Simulation summary

crystal, space group, method, result
monoclinic La2TeO5, P2_1/c, r2SCAN meta-GGA, ∂E_g/∂p -10.9 meV/GPa; calculated band-gap deformation potential dE_g/d ln V 1.06 eV; calculated volume deformation potential of the minimum direct band gap 0.93 eV; bulk modulus 97.0 GPa
monoclinic SrCu(OH)4·H2O, P2/c, r2SCAN meta-GGA, ∂E_g/∂p -0.4 meV/GPa; calculated band-gap deformation potential dE_g/d ln V 0.02 eV; calculated volume deformation potential of the minimum direct band gap 0.02 eV; logarithmic derivative of the magnetic moment with respect to volume 0.09; bulk modulus 41.0 GPa
monoclinic BaCrWO6, C2, r²SCAN+U, ∂E_g/∂p 4.3 meV/GPa; calculated band-gap deformation potential dE_g/d ln V -0.37 eV; calculated volume deformation potential of the minimum direct band gap -0.41 eV; logarithmic derivative of the magnetic moment with respect to volume 0.30; bulk modulus 86.8 GPa
Cr2XeF10, P-1, r²SCAN+U+rVV10, ∂E_g/∂p -5.2 meV/GPa; calculated band-gap deformation potential dE_g/d ln V 0.11 eV; calculated volume deformation potential of the minimum direct band gap 0.34 eV; logarithmic derivative of the magnetic moment with respect to volume 0.02; bulk modulus 21.1 GPa
Ag2AlBSe4, I-4, r2SCAN meta-GGA, ∂E_g/∂p 64.9 meV/GPa; calculated band-gap deformation potential dE_g/d ln V -4.42 eV; calculated volume deformation potential of the minimum direct band gap -3.95 eV; bulk modulus 68.1 GPa
orthorhombic Ba2ReO5, Pnma, r2SCAN meta-GGA, ∂E_g/∂p -16.2 meV/GPa; calculated band-gap deformation potential dE_g/d ln V 1.39 eV; calculated volume deformation potential of the minimum direct band gap 1.39 eV; logarithmic derivative of the magnetic moment with respect to volume 0.57; bulk modulus 86.0 GPa
trigonal CaTiSeO6, P-31c, r2SCAN meta-GGA, ∂E_g/∂p 16.2 meV/GPa; calculated band-gap deformation potential dE_g/d ln V -1.75 eV; calculated volume deformation potential of the minimum direct band gap -1.56 eV; bulk modulus 108 GPa
monoclinic MgSnGeO5, C2/c, r2SCAN meta-GGA, ∂E_g/∂p 49.1 meV/GPa; calculated band-gap deformation potential dE_g/d ln V -5.55 eV; calculated volume deformation potential of the minimum direct band gap -5.55 eV; bulk modulus 113 GPa
Cs2CuF6, I4/mmm, r2SCAN meta-GGA, ∂E_g/∂p -30.0 meV/GPa; calculated band-gap deformation potential dE_g/d ln V 0.57 eV; calculated volume deformation potential of the minimum direct band gap 0.57 eV; logarithmic derivative of the magnetic moment with respect to volume 0.02; bulk modulus 19.2 GPa
tetragonal Li6BeZrF12, I4_1/amd, r2SCAN meta-GGA, ∂E_g/∂p 8.1 meV/GPa; calculated band-gap deformation potential dE_g/d ln V -0.52 eV; calculated volume deformation potential of the minimum direct band gap -0.53 eV; bulk modulus 64.1 GPa
orthorhombic Ge2SiS6, Ibam, r2SCAN meta-GGA, ∂E_g/∂p 54.0 meV/GPa; calculated band-gap deformation potential dE_g/d ln V -1.55 eV; bulk modulus 28.7 GPa
triclinic ZnFeSn2O6, P1, r²SCAN+U, ∂E_g/∂p 7.6 meV/GPa; calculated band-gap deformation potential dE_g/d ln V -1.15 eV; logarithmic derivative of the magnetic moment with respect to volume 0.00; bulk modulus 152 GPa
monoclinic AgFe(SeO4)2, C2/m, r²SCAN+U, ∂E_g/∂p 8.4 meV/GPa; calculated band-gap deformation potential dE_g/d ln V -0.27 eV; calculated volume deformation potential of the minimum direct band gap -0.23 eV; logarithmic derivative of the magnetic moment with respect to volume 0.00; bulk modulus 31.7 GPa
rhombohedral SrCaTe2, R-3m, r²SCAN+rVV10, ∂E_g/∂p -68.0 meV/GPa; calculated band-gap deformation potential dE_g/d ln V 2.66 eV; calculated volume deformation potential of the minimum direct band gap 1.62 eV; bulk modulus 39.1 GPa
triclinic TeSe, P1, r²SCAN+rVV10, ∂E_g/∂p -183 meV/GPa; calculated band-gap deformation potential dE_g/d ln V 3.37 eV; calculated volume deformation potential of the minimum direct band gap 3.93 eV; bulk modulus 18.4 GPa
Ca5Al2Ge2N8, Pbcn, r2SCAN meta-GGA, ∂E_g/∂p 45.2 meV/GPa; calculated band-gap deformation potential dE_g/d ln V -5.77 eV; calculated volume deformation potential of the minimum direct band gap -5.77 eV; bulk modulus 128 GPa